| Compound | Symmetry | System | Method | Remark | Result | measured |
|---|---|---|---|---|---|---|
| trigonal TiSn₃S₆Te₂ | P3m1, trigonal | - | DFT (LDA) | doubtful: it includes the strain energy of another functional's geometry | energy of formation -0.66 eV/atom | - |
| monoclinic Ti₃Nb₂C₄ | C2/m, monoclinic | biaxially strained by -1.2% in the (010) plane | DFT (r2SCAN) | - | longest distance from Nb to its first shell of neighbours 2.210 Å; strain normal to the (010) plane 0.614 % | - |
| trigonal Mo₂Nb₂CN | P3m1, trigonal | - | WC | doubtful: it includes the strain energy of another functional's geometry | energy of formation -0.47 eV/atom | - |
| GaAl5As6 | Pmm2 | +1.2% biaxial strain in the (001) plane | HSE06@PBE | - | calculated band gap 1.93 eV | - |
| trigonal RaMgSbH | P3m1, trigonal | - | DFT (PBEsol) | - | lowest optical phonon at the zone centre (negative if imaginary) 80.89 cm⁻¹ | - |
| SnSeTe | C2/m | -0.5% biaxial strain in the (100) plane | DFT (LDA) | - | volume 27.0 Å³/atom | - |
| Y2Ir2Co | Immm | at 15 GPa | DFT (PBEsol) | - | lattice constant a 3.984 Å; lattice constant b 5.354 Å; lattice constant c 8.048 Å; density 12.02 g/cm³; mean distance to the nearest neighbour 2.559 Å; shortest distance from Y to its first shell of neighbours 2.765 Å | - |
| tetragonal RbCuMnTe₂ | I4̄m2, tetragonal | -2.4% [001] uniaxial strain | HSE12s | - | calculated band gap 2.03 eV | - |
| hexagonal BaMgNH | P6₃mc, hexagonal | - | r2SCAN+D3(BJ) | - | volume 17.6 Å³/atom | - |
| orthorhombic Ti₅Fe₃ | Cmmm, orthorhombic | - | MACE-MPA-0 (machine-learned potential) | - | volume 13.8 Å³/atom | - |
| rhombohedral SnTiO₃ | R3̄c, rhombohedral | - | TASK | - | hole mass (harmonic mean over directions) 0.474 m_e; median energy of the optical transitions 5.763 eV | - |
| rhombohedral NiSbSn | R3̄m, rhombohedral | ε_biax = -1.5% in the (0001) plane, all other strains zero | DFT (PBEsol) | - | calculated band gap 0.00 eV | - |
| orthorhombic W₂Si₃C₅ | Imm2, orthorhombic | - | hybrid DFT (HSE06) | - | density of states within about 0.2 eV of the Fermi level 0.238 states/eV per atom | - |
| rhombohedral FeNiF₆ | R3̄, rhombohedral | - | SevenNet-0 (machine-learned potential) | doubtful: it relaxed to a cell whose proportions differ from the given one's by over 8% | volume 14.4 Å³/atom | - |
| monoclinic HfPt₂SSe₅ | Cm, monoclinic | - | r2SCAN+D3(BJ) | - | calculated band gap 0.69 eV | - |
| rhombohedral MgGeN₂ | R3̄m, rhombohedral | -0.5% [11̄00] uniaxial strain | TM | - | volume 9.4 Å³/atom | - |
| Nb2Co2In | P4/mbm | - | SevenNet-0 (machine-learned potential) | - | energy of formation -0.12 eV/atom | - |
| tetragonal SmB₅C | P4mm, tetragonal | - | DFT (PBEsol) | - | net moment 0.84 μB/atom | - |
| rhombohedral SnSi₅C₆ | R3, rhombohedral | -2% [0001] uniaxial strain | r2SCAN+rVV10 | - | hole mass (harmonic mean over directions) 0.753 m_e | - |
| BaAgPO4 | I-4 | - | DFT (PBEsol) | - | volume 18.5 Å³/atom | - |
| monoclinic CuSiS₂Se | C2/m, monoclinic | biaxially strained by +2.4% in the (001) plane | r2SCAN+rVV10 | - | density of states within about 0.2 eV of the Fermi level 0.627 states/eV per atom | - |
| rhombohedral Ag₃GeF₇ | R3m, rhombohedral | +1.5% [112̄0] uniaxial strain | DFT (PBEsol) | - | volume 13.0 Å³/atom | - |
| trigonal Ti₃TaSe₈ | P3̄m1, trigonal | - | hybrid DFT (HSE06) | - | calculated band gap 0.00 eV | - |
| rhombohedral La₂VNiO₆ | R3̄, rhombohedral | ε_biax = +1% in the (0001) plane, all other strains zero | hybrid DFT (HSE06) | not the ground state | largest spin moment on one atom 1.700 μB | - |
| orthorhombic Hf₄Ir | Ibam, orthorhombic | at the lattice parameters of Hf₄Co | DFT (PBEsol) | - | mean distance to the nearest neighbour 2.714 Å; mean distance from the Ir site to its 10 nearest neighbours 2.714 Å | - |
| rhombohedral Fe₃Sn₂ | R3̄m, rhombohedral | ε_biax = +3% in the (0001) plane, all other strains zero | PBEsol+DMFT | - | largest lasting moment of a d shell in the paramagnet 1.618 μB; largest instantaneous moment of a d shell 2.243 μB; mass enhancement of the quasiparticles 3.973 | - |
| rhombohedral Sc₂STe₂ | R3̄m, rhombohedral | biaxially strained by -0.8% in the (0001) plane | r2SCAN+rVV10 | - | volume 25.8 Å³/atom | - |
| Zr5Tl | P-62m | - | RPA@r2SCAN | - | energy relative to the Cmmm structure 44.72 meV/atom | - |
| wurtzite AlAs | - | ε = +2% along [0001], all other strain components zero | PBE0@PBE | - | calculated smallest direct gap 3.142 eV | unstrained AlAs (cubic, F-43m): smallest direct gap 2.95 eV |
| tetragonal Hf₃Ga₂ | P4/mbm, tetragonal | - | hybrid DFT (HSE06) | - | density of states within about 0.2 eV of the Fermi level 0.820 states/eV per atom | - |
| orthorhombic Cd₂SnSiAs₄ | Fmm2, orthorhombic | - | DFT (r2SCAN) | - | volume 26.1 Å³/atom | - |
| tetragonal Fe₄Pt₃Ni | I4/mmm, tetragonal | - | SevenNet-l3i5 (machine-learned potential) | - | volume 13.5 Å³/atom | - |